compound  space group  system  theory  remark  substitution energy E_sub [eV]
ScAl2Ga3As6  P31m  titanium-on-aluminum substitution, sublattice concentration 1/6  PBEsol  doubtful  0.79